formula & case & method & remark & impurity segregation energy with respect to the substitutional position in bulk Ru (negative = attractive) [eV] \\
\hline
S at the (11-21)[1-100] symmetric tilt grain boundary in hcp Ru & substituting on the most open Ru site, one solute atom per 0.84 nm² & r2SCAN meta-GGA & this method missed its lab check & -1.40 \\